crystal	space group	functional	E_f [eV atom⁻¹]
LiBePS4	I-4	r2SCAN+rVV10	-0.85
NiPd2	I4/mcm	DFT (PBE)	0.09